Computed values

According to r2SCAN+rVV10, a surface O atom (bonded to 3 Al; accepting an H bond from O; 2.9 Å below the adsorbate-free surface's top heavy atom) beside intact adsorbed SiF2 on amorphous Al2O3 surface with OH at an areal density of 7.2 nm⁻² (at a coverage of 0.90/nm²) (remark: one small patch, and a learned potential made the glass; the surface is metastable, as it has a lower form; a bond of the surface opens) has a shortest bond length O-Al of 1.77 Å, a longest bond length O-Al of 1.92 Å and a hydrogen-bond length from H to its acceptor (accepted from O) of 1.65 Å.